Calculated properties

bare, unpassivated (-111) surface of the monoclinic polymorph of ZrO2, C atom (in C9H24HfN3; bonded to 2 H, N and C; one of 3 alike) of the adsorbed product of the step Hf(NEtMe)4 → Hf(NEtMe)3* + NEtMe*, coverage 0.75 per nm²
functional: PBEsol ΔSCF on r2SCAN+rVV10 geometries
remark: not checked against measurements; the product may have lower forms
E_B(C 1s) − E_B(C 1s of C bonded to 2 H, N and C in gas-phase Hf(NEtMe)4): -0.10 eV

clean (10-10)-oriented AlN surface, C atom (in C3H9Si; bonded to 3 H and Si; one of 2 alike) of reacted SiMe4 (split into C3H9Si (on Al and N) and CH3 (on Al)), coverage 1.08 per nm²
functional: HSE06 ΔSCF on r2SCAN+rVV10 geometries
remark: not checked against measurements; other products may be lower
core-level C 1s binding-energy shift (relative to C bonded to 3 H and Si in gaseous SiMe4): -0.76 eV

SiO2(101) (α-cristobalite, single SiOH: 4.9 nm⁻²), C atom (in C6H15HfO3; bonded to 3 H and C; one of 3 alike) of the adsorbed product of the step O-H* + Hf(OEt)4 → O-Hf(OEt)3* + EtOH, coverage 0.61 per nm²
functional: r2SCAN ΔSCF on r2SCAN+rVV10 geometries
remark: not checked against measurements; the product may have lower forms
core-level C 1s binding-energy shift (relative to C bonded to 3 H and C in gaseous Hf(OEt)4): -0.35 eV
initial-state part of the C 1s shift (relative to C bonded to 3 H and C in gaseous Hf(OEt)4): 0.32 eV
final-state (screening) part of the C 1s shift (relative to C bonded to 3 H and C in gaseous Hf(OEt)4): -0.67 eV

Ru(0001), with a quarter layer of O in hcp hollows (2×2), C atom (bonded to H and 2 C; one of 5 alike) of intact adsorbed PhSH, coverage 0.99 per nm²
functional: RPBE ΔSCF on r2SCAN+rVV10 geometries
remark: not checked against measurements; at best metastable, as a reacted form is lower
core-level C 1s binding-energy shift (relative to C bonded to H and 2 C in gaseous PhSH, 1.39 and 1.39 Å from its heavy neighbours, after adding the adsorbate-free surface's work function): -0.89 eV